Computed values

- Os4O5 (Cmcm): rev-vdW-DF2 electronic density of states near the Fermi level (within about 0.4 eV) 0.613 states/eV per atom